Q: What does DFT (PBEsol) give for Al-site Cl at the [1-10] symmetric tilt Σ3 (111) grain boundary in CsCl-type RuAl (0.62 nm² per solute atom) (remark: not checked against measurements; the fracture surfaces are metastable)?
A: The effect of solute on work of separation, per solute atom, Rice-Wang (positive = cohesion-enhancing, negative = embrittling), ground-state solute site on either fracture surface is -3.33 eV.

Task: estimate the ωB97M-V//ωB97X-D3(BJ) result for an intermediate of the gas-phase ligand exchange Ru(EtCp)(dmpd) + AlH3 → RuH(EtCp) + AlH2(dmpd) (singlet, with both the old and the new bonds; dmpd: 2,4-dimethylpentadienyl) (remark: not checked against measurements).
Answer: ΔH(298 K) relative to separated reactants -118.6 kJ mol⁻¹

Task: estimate the ωB97M-V/SMD//B3LYP-D4 result for the second intermediate in the aqueous cleavage of the Si-N bond of SiH(NH2)2-NHSiH3 (a cluster model of hydrogen-rich nitride or polysilazane) by HF with H3O⁺ (3 further explicit waters, etchant at 1 mol/L, its parts already together, associative path; at this point: adduct).
Answer: Si–N(leaving group) Wiberg bond index 0.64, charge of the central Si in Knizia's intrinsic atomic orbital scheme 1.54 e and net atomic charge of the leaving N from IAO population analysis -1.17 e

Task: estimate the r2SCAN+rVV10 result for MoCl5 adsorbed on a full inhibitor layer of benzaldehyde (bound by benzaldehyde → C7H5O* + ½ H2; 2.0 per nm²) on bare W(110) (1.48 nm² cell).
Answer: d_min(Cl_molecule–W_surface) 2.51 angstrom, h(Mo) of the precursor above the uppermost heavy atom of the unperturbed layer 2.6 angstrom and Q_Bader(adsorbate) -0.75 e